Computed values

Q: What does r2SCAN give for LiY4CuO8 (Cmmm, orthorhombic)?
A: The density-of-states mass of conduction electrons is 3.8 m_0, the electron effective density of states (Nc) at 300 K is 1.8e+20 cm⁻³, the gap to the next-higher conduction band is 4.64 eV, the hole effective mass m_p* is 1.1 m_0, the hole density-of-states effective mass is 3.3 m_0 and the effective density of states for holes at T = 300 K is 1.5e+20 cm⁻³.

Q: What does r2SCAN give for TaW4Mo (P2_1/m, monoclinic)?
A: The real permittivity ε′ at 633 nm is -2.5 and the dielectric loss factor ε″ at 633 nm wavelength is 23.

Q: What does r2SCAN+U give for TlAg2NiF8 (P2/m, monoclinic)?
A: The electron effective mass is 9.00 m_0.

Q: What does r2SCAN+rVV10 give for C16H15NO8 (P-1, triclinic)?
A: The number of electrons in occupied 2p states per N atom is 4.1 and the occupied N 2p band center relative to the valence band maximum is -5.62 eV.